Simulation summary

The etch step (*O)SiF3 + HCl(g) + NH3(g) → *OH + NH3(g) + SiClF3(g) (HCl breaking the last Si-O back bond, with NH3 as the proton's relay; once the site has reacted with 2 HF) on (101)-oriented α-cristobalite SiO2 with 4.9 single surface silanol groups per square nanometer (periodic slab with a lateral area of 1.63 nm²) was studied in HSE06-D3(BJ)//r2SCAN+rVV10, where its calculated electronic band gap of the thin slab prior to the step, with surface states included equals 7.73 eV, its E_HOMO − E_vac of the slab before reaction equals -9.20 eV, its E_LUMO − E_vac of the slab before reaction equals -1.47 eV, its calculated Eg (thin slab with surface states, after the step, any gaseous product desorbed) equals 7.58 eV, its vacuum-referenced energy of the slab's highest occupied state after reaction and desorption of any volatile product equals -8.97 eV and its vacuum-referenced energy of the slab's lowest unoccupied state after reaction and desorption of any volatile product equals -1.39 eV.